First-principles data

Crystal & Case & Functional & Remark & Result \\
\hline
amorphous HfO2 with 6.7 OH per nm² & Hf(NO3)4 adsorbed on a full inhibitor layer of acetic acid (bound by AcOH + OH* → C2H3O2* + H2O; 6.7 per nm²), 1.19 nm² cell, gas at 10 Pa & transition-state theory on optB88-vdW//r²SCAN+rVV10 & not checked against measurements; one patch of a glass that a learned potential made; with estimated vibrations & log₁₀ of the equilibrium fractional surface coverage of the undissociated molecule at 250 °C, reactions excluded -0.1 \\
bare Cu(100) & reaction MoCl5 → MoCl4* + Cl* at a full inhibitor layer of butanethiol (bound by BuSH → C4H9S* + ½ H2; 5.9 per nm²), 1.01 nm² cell & r²SCAN+rVV10 & not checked against measurements; an unconfirmed saddle; the adsorbed precursor is ionized, so this holds only at about one per cell & activation barrier from the adsorbed state 1.97 eV \\
bare tungsten(110) & reaction Si(OH)(OtBu)3 → Si(OH)(OtBu)2* + OtBu* (Si(OH)(OtBu)3 = tris(tert-butoxy)(hydroxy)silane) at a full inhibitor layer of aniline (bound by aniline → C6H6N* + ½ H2; 2.7 per nm²), A = 1.48 nm², P = 10 Pa & transition-state theory on optB88-vdW//r²SCAN+rVV10 & not checked against measurements; from a constrained structure, not a true saddle; the final products' energy is unknown; with estimated vibrations & log10(net TOF / s⁻¹) at 150 °C, without competing reactions -59.7; log10(net TOF / s⁻¹) at 250 °C, without competing reactions -49.1; log10(net TOF / s⁻¹) at 350 °C, without competing reactions -41.9 \\
bare Cu(110) versus amorphous SiO2 with 4.1 OH per nm² & initial uptake of tricarbonyl(trimethylenemethane)ruthenium with no inhibitor, precursor at 10 Pa & transition-state theory on optB88-vdW//r²SCAN+rVV10 (no better than guessing on published processes) & r2SCAN+rVV10 missed its lab check on sticking probabilities; first steps on ideal surfaces, not a film's selectivity; one patch of a glass that a learned potential made; the limits are for a further step that takes 1 s or no time; the reference surface relaxed to a lower form; the slab has a lower form; this approach missed its lab check on selectivity; uptake on Cu(110) may be too high & lower limit of log10 r$_{uptake}$(Cu(110)) − log10 r$_{uptake}$(SiO$_2$) at 250 °C 4.7; lower limit of log10 r$_{uptake}$(Cu(110)) − log10 r$_{uptake}$(SiO$_2$) at 350 °C 4.8; upper limit of the log10 uptake-rate ratio Cu(110)/SiO$_2$ at 250 °C 6.9; upper limit of the log10 uptake-rate ratio Cu(110)/SiO$_2$ at 350 °C 8.7 \\
clean C54-TiSi$_2$(001) surface & reaction C2H5O* + H2 → EtOH + H* at a full inhibitor layer of ethanol (bound by EtOH → C2H5O* + H*; 5.1 per nm²), A = 1.57 nm², P = 10 Pa & transition-state theory on r²SCAN+rVV10 & this method missed its lab check on layers' densities and losses; other bonds change too; the reference surface relaxed to a lower form; the slab has a lower form; the surface rearranged as it relaxed & log10(k$_{rev}$/s⁻¹) at 250 °C 9.6; E$_a$ for desorption of the gaseous product (Arrhenius, 250 °C) 1.06 eV; log10 of the pre-exponential factor for product desorption in s⁻¹ at 250 °C 17.1; log10 of the first-order rate constant for desorption of the gaseous product in s⁻¹ at 250 °C 6.9 \\
model SiOCH: methylated a-SiO$_2$, 2.8 Si-CH$_3$ nm⁻², 1.4 OH nm⁻² & HCl adsorbed on a full inhibitor layer of acetic acid (bound by AcOH + OH* → C2H3O2* + H2O; 0.7 per nm²), A = 1.45 nm², P = 10 Pa & transition-state theory on optB88-vdW//r²SCAN+rVV10 & r2SCAN+rVV10 missed its lab check on layers' densities and losses; one patch of a glass that a learned potential made; the slab may have a lower form & log₁₀ of the equilibrium fractional surface coverage of the undissociated molecule at 250 °C, reactions excluded -6.8 \\
a-Si$_2$N$_2$O with NH$_2$, OH and NH surface densities of 1.7, 3.4 and 3.4 nm⁻² & reaction Ru(dmbd)(CO)3 → Ru(dmbd)(CO)2* + CO (Ru(dmbd)(CO)3 = tricarbonyl(2,3-dimethylbutadiene)ruthenium), 1.18 nm² supercell & ωB97M-V//r²SCAN+rVV10 & r2SCAN+rVV10 missed its lab check on barriers; its edge-sharing tetrahedra may be unusually reactive; one patch of a glass that a learned potential made; the slab has a lower form & activation barrier from the adsorbed state 1.77 eV; TS energy relative to separated reactants 0.88 eV \\
bare c-TaN(100) (distorted) & pentakis(dimethylamido)tantalum adsorbed on a full inhibitor layer of acetic acid (bound by AcOH → C2H3O2* + ½ H2; 5.2 per nm²), 1.54 nm² supercell & optB88-vdW//r²SCAN+rVV10 & not checked against measurements; its electronic state is in doubt; the ideal slab's distortion is peculiar to this cell & adsorption energy for molecular (undissociated) adsorption, negative if favorable -0.76 eV \\
bare Pt(111) & MoO2Cl2 adsorbed on a full inhibitor layer of pyridine (bound by pyridine → C5H4N* + ½ H2; 4.2 per nm²), 1.67 nm² cell, gas at 10 Pa & transition-state theory on rev-vdW-DF2//r²SCAN+rVV10 & not checked against measurements; the adsorbed precursor is ionized, so this holds only at about one per cell; with estimated vibrations & log₁₀ of the equilibrium fractional surface coverage of the undissociated molecule at 400 °C, reactions excluded -7.1 \\
TiN(100) (clean surface) & reaction [C2H6N]* + Mo(cht)(CO)3 → [C2H6N]Mo(cht)(CO)2* + CO (Mo(cht)(CO)3 = tricarbonyl(cycloheptatriene)molybdenum) at a full inhibitor layer of bis(dimethylamino)dimethylsilane (bound by SiMe2(NMe2)2 → SiC4H12N* + C2H6N*; 1.1 per nm²), less one molecule per cell,, 1.78 nm² supercell & r²SCAN+rVV10 & a spectator ligand has slipped on or left its metal; an unconfirmed saddle; other bonds change too & Bader charge of the reacting N atom at the transition state -1.16 e; Bader charge of the reacting Mo atom at the transition state 1.50 e; Bader charge of the reacting C atom at the transition state 1.12 e \\
hydroxylated wz-ZnO(0001) slab with a bridging OH surface density of 5.6 nm⁻² & bis(ethylcyclopentadienyl)ruthenium adsorbed, 1.08 nm² supercell & HSE06-D3(BJ)//r²SCAN+rVV10 & not checked against measurements; the polar slab has an unscreened field & adsorption energy for molecular (undissociated) adsorption, negative if favorable -1.17 eV \\
bare molybdenum(110) & MoF6 adsorbed on a full inhibitor layer of trimethoxy(propyl)silane (bound by Si(nPr)(OMe)3 → SiC5H13O2* + CH2O* + ½ H2; 2.0 per nm²), 1.54 nm² supercell & transition-state theory on r²SCAN+rVV10 & not checked against measurements; it binds more strongly between the inhibitors; the adsorbed precursor is ionized, so this holds only at about one per cell; with estimated vibrations & Arrhenius E$_a$ for molecular desorption at 400 °C 1.98 eV; log₁₀ of the Arrhenius prefactor for desorption of the intact molecule, in s⁻¹, at 400 °C 15.3; lg(k$_{des}$/s⁻¹), molecular desorption, T = 250 °C -3.8; lg(k$_{des}$/s⁻¹), molecular desorption, T = 400 °C 0.5; lg(k$_{des}$/s⁻¹), molecular desorption, T = 550 °C 3.2 \\
AlN(0001), with NH2 on three in four of the top Al atoms and NH3 on the rest, carrying the product of Ru(chd)(CO)3 → Ru(chd)(CO)2* + CO & H2 adsorbed, 1.00 nm² supercell & rev-vdW-DF2//r²SCAN+rVV10 & not checked against measurements; the polar slab has an unscreened field & adsorption energy for molecular (undissociated) adsorption, negative if favorable -0.34 eV \\
adsorbate-free Ta(110) against non-crystalline Si$_3$N$_4$ with 4.3 NH$_2$ and 4.3 NH per square nanometre & initial uptake of MoF6 with no inhibitor, P$_{prec}$ = 10 Pa & transition-state theory on optB88-vdW//r²SCAN+rVV10 (no better than guessing on published processes) & r2SCAN+rVV10 missed its lab check on sticking probabilities; first steps on ideal surfaces, not a film's selectivity; one patch of a glass that a learned potential made; the slab has a lower form; this approach missed its lab check on selectivity; uptake on Ta(110) may be too high & lg of the substrate-to-substrate uptake rate ratio, Ta(110) divided by Si$_3$N$_4$, T = 250 °C 0.5; lg of the substrate-to-substrate uptake rate ratio, Ta(110) divided by Si$_3$N$_4$, T = 400 °C 1.8 \\
bare ruthenium(0001) & reaction Rh(acac)3 → C15H20O6Rh* + H* (by C-H scission; Rh(acac)3 = tris(acetylacetonato)rhodium) at a full inhibitor layer of aniline (bound by aniline → C6H6N* + ½ H2; 1.9 per nm²), 1.57 nm² supercell & r²SCAN+rVV10 & - & transition-state C–H distance (reacting atoms) 1.32 angstrom; transition-state H–Ru distance (reacting atoms) 1.78 angstrom; transition-state C–Ru distance (reacting atoms) 2.26 angstrom \\
hydroxylated monoclinic ZrO2(-111), with 4.5 bridging OH per nm² & tricarbonyl(trimethylenemethane)ruthenium adsorbed on a full inhibitor layer of ethanol (bound by EtOH + OH* → C2H5O* + H2O; 4.5 per nm²), less one molecule per cell,, 1.33 nm² cell & HSE06-D3(BJ)//r²SCAN+rVV10 & not checked against measurements & adsorption energy for molecular (undissociated) adsorption, negative if favorable -0.89 eV \\
amorphous Al2O3 with 7.2 OH per nm², carrying the product of O-H* + CoCp(CO)2 → O-Co(CO)2* + CpH & H2 adsorbed, 1.11 nm² cell & ωB97M-V//r²SCAN+rVV10 & not checked against measurements; one patch of a glass that a learned potential made; the slab has a lower form & adsorption energy for molecular (undissociated) adsorption, negative if favorable -0.11 eV \\
H-capped silicon (100)-(2×1) surface, one H on each atom of the dimers & reaction Si-H* + Ru(acac)2(CO)2 → Si-Ru(acac)(CO)2* + Hacac (Ru(acac)2(CO)2 = bis(acetylacetonato)dicarbonylruthenium), A = 2.36 nm², P = 10 Pa & transition-state theory on r²SCAN+rVV10 & this method missed its lab check on sticking probabilities; the saddle may be that of another motion & Arrhenius activation energy of the reaction from the adsorbed state at 250 °C 1.49 eV; log10 of the attempt frequency for reaction from the adsorbed state in s⁻¹ at 250 °C 12.8; log10 of the surface reaction rate constant relative to the adsorbed state, k in s⁻¹, T = 250 °C -1.6; log10(k$_{rev}$/s⁻¹) at 250 °C -1.2; log10 of the reactive sticking coefficient at 250 °C -15.7 \\
bare Co(0001) & reaction HfCl4 → HfCl3* + Cl* at a full inhibitor layer of trimethoxy(propyl)silane (bound by Si(nPr)(OMe)3 → SiC6H15O3* + ½ H2; 1.4 per nm²), 1.47 nm² cell, gas at 10 Pa & transition-state theory on r²SCAN+rVV10 & not checked against measurements; a higher saddle may lie on the way; no saddle was found; the products lie above the transition state; with estimated vibrations & log10 of forward reaction events per site per second at 250 °C, disregarding the reverse reaction 4.1 \\
Cu native-oxide surrogate, Cu$_2$O(100) with 5.6 bridging OH per square nanometer & reaction O-H* + HfCl4 → O-HfCl3* + HCl at a full inhibitor layer of acetylacetone (enol) (bound by Hacac + OH* → C5H7O2* + H2O; 2.8 per nm²), less one molecule per cell,, A = 1.43 nm², P = 10 Pa & transition-state theory on rev-vdW-DF2//r²SCAN+rVV10 & not checked against measurements; the inhibitors move aside, over an unknown barrier; with estimated vibrations & log10(net TOF / s⁻¹) at 150 °C, without competing reactions 0.3; log10(net TOF / s⁻¹) at 250 °C, without competing reactions 2.7; log10(net TOF / s⁻¹) at 350 °C, without competing reactions 3.7 \\
Ge(100)-(2×1), with one H on each dimer atom & reaction Ge-H* + AsH3 → Ge-AsH2* + H2, 1.28 nm² cell & ωB97M-V//r²SCAN+rVV10 & r2SCAN+rVV10 missed its lab check on barriers; a lower path may exist & activation barrier from the adsorbed state 2.40 eV; TS energy relative to separated reactants 2.10 eV \\
rutile SnO$_2$(110) bearing 4.7 on-top (terminal) OH and 4.7 bridging OH per square nanometre & HfCl4 adsorbed on a full inhibitor layer of (dimethylamino)trimethylsilane (bound by SiMe3(NMe2) + H* → SiC3H9* + C2H7N; 2.3 per nm²), less one molecule per cell,, 1.29 nm² supercell & transition-state theory on r²SCAN+rVV10 & not checked against measurements; sensitive to the slab's thickness; with estimated vibrations & Arrhenius E$_a$ for molecular desorption at 250 °C 1.89 eV; log₁₀ of the Arrhenius prefactor for desorption of the intact molecule, in s⁻¹, at 250 °C 18.0; lg(k$_{des}$/s⁻¹), molecular desorption, T = 150 °C -4.6; lg(k$_{des}$/s⁻¹), molecular desorption, T = 250 °C -0.3; lg(k$_{des}$/s⁻¹), molecular desorption, T = 350 °C 2.7 \\
(0001)-oriented hexagonal La$_2$O$_3$ with a hydroxyl-terminated surface carrying 10.0 OH sites per nm² & reaction [C6H6N]* + Ru(EtCp)2 → EtCp* + [C6H6N]Ru(EtCp) (Ru(EtCp)2 = bis(ethylcyclopentadienyl)ruthenium) at a full inhibitor layer of aniline (bound by aniline + OH* → C6H6N* + H2O; 3.3 per nm²), less one molecule per cell,, 1.20 nm² supercell & HSE06-D3(BJ)//r²SCAN+rVV10 & not checked against measurements; from a constrained structure, not a true saddle; the constraint may raise the top; the slab has a lower form; the surface has many forms, and lower ones may exist; the true top may be higher & TS energy relative to separated reactants 3.41 eV; activation barrier from the adsorbed state 4.47 eV \\
bare CoSi2(111), ending in a Si-Co-Si trilayer versus amorphous SiO2 with 4.1 OH per nm² & initial uptake of RuO4 with no inhibitor, P$_{prec}$ = 10 Pa & transition-state theory on rev-vdW-DF2//r²SCAN+rVV10 (no better than guessing on published processes) & this method missed its lab check on sticking probabilities; first steps on ideal surfaces, not a film's selectivity; one patch of a glass that a learned potential made; the limits are for a further step that takes 1 s or no time; the slab has a lower form; this approach missed its lab check on selectivity; uptake on CoSi2(111) may be too high & log₁₀ of uptake rate on CoSi$_2$(111) over SiO$_2$ (lower limit, 150 °C) 12.2; log₁₀ of uptake rate on CoSi$_2$(111) over SiO$_2$ (lower limit, 250 °C) 10.7; log₁₀ of uptake rate on CoSi$_2$(111) over SiO$_2$ (lower limit, 350 °C) 9.6; upper limit of log10 of the uptake rate on CoSi$_2$(111) over that on SiO$_2$ at 150 °C 24.7; upper limit of log10 of the uptake rate on CoSi$_2$(111) over that on SiO$_2$ at 250 °C 23.1; upper limit of log10 of the uptake rate on CoSi$_2$(111) over that on SiO$_2$ at 350 °C 21.9 \\
dimerized (100) face of Si$_{0.5}$Ge$_{0.5}$ (2×1 reconstruction, every dimer atom singly H-terminated) & reaction Si-H* + HfCp(NMe2)3 → Si-Hf(C5H5)(NMe2)2* + HNMe2 (HfCp(NMe2)3 = (cyclopentadienyl)tris(dimethylamido)hafnium), 1.22 nm² supercell & HSE06-D3(BJ)//r²SCAN+rVV10 & not checked against measurements; one random arrangement of the alloy & energy change of reaction from isolated reactants to adsorbed products -0.90 eV; ΔE$_{rxn}$ (separated reactants → separated products) -0.51 eV; by-product desorption energy 0.39 eV \\
β-Si$_3$N$_4$(0001) functionalized with Si-H (6.0 nm⁻²) and NH (6.0 nm⁻²) & reaction Si-H* + Ru(dmbd)(CO)3 → Si-Ru(CO)3(dmbd·H)* (Ru(dmbd)(CO)3 = tricarbonyl(2,3-dimethylbutadiene)ruthenium), 1.50 nm² supercell & optB88-vdW//r²SCAN+rVV10 & not checked against measurements & energy change of reaction from isolated reactants to adsorbed products 0.48 eV \\
Co native oxide surface model: wurtzite CoO(0001), 5.7 OH/nm², all bridging & reaction O-H* + Ru(tmm)(CO)3 → O-Ru(CO)3(tmm·H)* (Ru(tmm)(CO)3 = tricarbonyl(trimethylenemethane)ruthenium) at a full inhibitor layer of butylphosphonic acid (bound by BuPO3H2 → PC4H10O3* + H*; 2.8 per nm²), 1.40 nm² supercell & HSE06-D3(BJ)//r²SCAN+rVV10 & not checked against measurements; a product has no bond to the surface, and might desorb; a surface atom is drawn up, over an unknown barrier; other bonds change too & energy change of reaction from isolated reactants to adsorbed products -0.15 eV \\
amorphous MoO3 with 4.1 OH per nm² (a model of molybdenum's native oxide) & reaction O-H* + Hf(NMe2)4 → O-Hf(NMe2)3* + HNMe2 (Hf(NMe2)4 = tetrakis(dimethylamido)hafnium) at a full inhibitor layer of 3-hexyne (bound by hexyne + H* → C6H11*; 2.7 per nm²), 1.46 nm² cell, gas at 10 Pa & transition-state theory on r²SCAN+rVV10 & not checked against measurements; a lower path may exist; from a constrained structure, not a true saddle; one patch of a glass that a learned potential made; the true top may be higher; with estimated vibrations & log10 of the attempt frequency for reaction from the adsorbed state in s⁻¹ at 250 °C 11.8 \\
bare rhodium(111) & reaction [C4H9S]* + HfCl4 → Cl* + [C4H9S]HfCl3 at a full inhibitor layer of butanethiol (bound by BuSH → C4H9S* + ½ H2; 7.0 per nm²), A = 0.99 nm², P = 10 Pa & transition-state theory on r²SCAN+rVV10 & not checked against measurements; an inhibitor lifts off the surface, over an unknown barrier; from a constrained structure, not a true saddle; r2SCAN+rVV10's magnetism here may be an artefact; the final products' energy is unknown; with estimated vibrations & log10(net TOF / s⁻¹) at 150 °C, without competing reactions -41.6; log10(net TOF / s⁻¹) at 250 °C, without competing reactions -33.8; log10(net TOF / s⁻¹) at 350 °C, without competing reactions -28.4 \\
disordered RuO2 layer on Ru(0001), with 3.8 OH per nm² (a model of ruthenium's native oxide) & bis(ethylcyclopentadienyl)ruthenium adsorbed on a full inhibitor layer of butanethiol (bound by BuSH + OH* → C4H9S* + H2O; 3.8 per nm²), 1.57 nm² cell & transition-state theory on rev-vdW-DF2//r²SCAN+rVV10 & not checked against measurements; its electronic state is in doubt; one patch of a glass that a learned potential made; with estimated vibrations & lg(k$_{des}$/s⁻¹), molecular desorption, T = 150 °C 12.4 \\